{"formula": "V3SeF7", "sg": "C2/c", "xc": "r2SCAN+U", "bulk modulus [GPa]": 62}
{"formula": "GeV2Se5", "sg": "P21/m", "xc": "r2SCAN+rVV10", "volume [Å³ per atom]": 21.7}
{"formula": "Ag5S3", "sg": "C2", "xc": "r2SCAN+rVV10", "volume [Å³ per atom]": 19.8}
{"formula": "Zn2ScNbN4", "sg": "Pm", "xc": "r²SCAN", "density [g/cm³]": 5.80, "energy above competing phases [meV/atom]": 55, "cohesive energy [eV/atom]": 5.03}
{"formula": "Al5BiP4", "sg": "I-4", "xc": "r2SCAN+rVV10", "magnetic moment [μB per atom]": 0.00}
{"formula": "Fe2W2O9", "sg": "Cmc21", "xc": "HSE", "calculated band gap [eV]": 3.26}
{"formula": "AlB4O7(OH)", "sg": "Pmmn", "xc": "HSE", "calculated least direct gap [eV]": 7.35}
{"formula": "SrCaZrTe4", "sg": "P2/m", "xc": "r²SCAN", "formation energy [eV per atom]": -1.53}